{"compound": "amorphous Al2O3 between TaN(001) electrodes with 4.8 more O per nm²", "system": "O atom (bonded to 1 Al at 1.73 Å and 1 Ta at 1.85 Å with an angle of 129°; 1.9 Å into the amorphous Al2O3 from the electrode's outer plane) in a stack", "method": "PBEsol ΔSCF on r²SCAN geometries", "remark": "atoms' shifts narrowly missed their lab check; one small model of the interface; the stack has a lower, rebuilt form; the oxide's binding energies are probably too high", "O 1s core-electron binding energy (CEBE) from the Fermi level, with one-line calibration to experiment [eV]": 530.58}